Computed values

ωB97M-V//r2SCAN+rVV10 gives PF5 adsorbed on hydroxylated α-Al2O3(0001), with 15.3 bridging OH per nm² (coverage 0.73 per nm², reacted: split into POHF4 (with OH from the surface, unbound) and F (on Al), 1 P-F bond opened) (remark: not checked against measurements; other products may be lower) a reactive adsorption energy E$_{ads}$ vs. gas-phase adsorbate (more negative = stronger binding) of -1.68 eV.
ωB97M-V//ωB97X-D3(BJ) predicts that gaseous Hf(NH2)⁺ (singlet, cation of: amidohafnium) (remark: spin-contaminated) has a S–T gap E$_{triplet}$ − E$_{singlet}$ (without ZPVE) of 0.55 eV.
ωB97X-D3(BJ) predicts that gaseous BH3(CO)⁺ (doublet, rearranged, cation of: carbonyltrihydridoboron) has a zero-point energy E$_{ZP}$ of 0.967 eV, a lowest harmonic vibrational frequency of 327 cm^-1 and a highest harmonic frequency ω$_{max}$ of 2811 cm^-1.
r2SCAN with half a core hole predicts that an O atom (neighbours Ga at 1.79 Å (which has 4 O), In at 2.08 Å (5 O), In at 2.12 Å (6 O)) in amorphous indium gallium oxide with an atomic In:Ga ratio of 3:1 (defect-free, melt-quenched sample 2, broadened by 1 eV, energy scale aligned to the experimental peak of ZnO) (remark: such values missed their lab check; a learned potential made the glass) has a leading-edge position of the O K-edge XAS at σ$_{abs}$ = 0.25 Mb of 532.10 eV, a center of mass of the O K-edge XAS spectrum between 528 and 548 eV of 538.91 eV, a photon energy of the 1st of 2 absorption maxima at the oxygen K edge of 534.2 eV and an O K-edge absorption peak energy (2nd of 2 peaks) of 537.4 eV.
scalar-relativistic r2SCAN predicts that an isolated pair of neutral As and Sr atoms (lowest electronic state found, spin-unrestricted) has a N$_α$ − N$_β$ at R = 2.4 Å of 1.
RPBE//rev-vdW-DF2 gives dissociation of adsorbed SiH$_3$F into adsorbed SiH$_2$F and an adsorbed H atom on Ni-terminated δ-Ni$_2$Si(100) (axes b < a < c) (remark: it probably has a faster way to split) a transition-state energy relative to the adsorbed reactant of 0.20 eV and an apparent activation energy relative to the gas-phase reactant of -0.98 eV.
r2SCAN+rVV10 gives a shorted capacitor of tetragonal (P4mm) BaTiO3 (001) between Al(001) electrodes (16 cation planes thick, ending in TiO2 below and BaO above, fcc Al strained to fit the film, abrupt single-domain model, polarized toward the top interface, polarity named as it started, at the interface that the polarization points away from) (remark: not checked against measurements; the film lost most of its polarization as it relaxed; an electrode reconstructed) a distance between the film's outermost cation plane and the first electrode plane of 2.11 Å, an out-of-plane buckling of the electrode's atomic layer adjacent to the film of 0.00 Å, a QTAIM charge per unit area on the closer half of the electrode of 6.26 e/nm², an average Bader charge of the film's outermost O atoms of -1.47 e and a largest outward offset of the film's O from its terminal cation layer of 0.23 Å.
r2SCAN molecular dynamics predicts that one impact of a neutral 25 eV H atom on clean Si(100)-p(2×2) with buckled dimers (launched straight down at a 0 K slab, toward a spot 0.1 Å from the highest Si atom, on a line 0.10 Å from a top Si and 1.82 Å from another Si 1.4 Å below the top) (remark: the pseudopotentials make the closest collision's repulsion too low; one trajectory, not a mean) has a final kinetic energy of the remaining atoms after 113 fs of 1.59 eV, a ΔPE at the last time step (113 fs) of 1.93 eV and an energy extracted by the damping forces emulating the rest of the solid over the whole 113 fs run of 0.04 eV.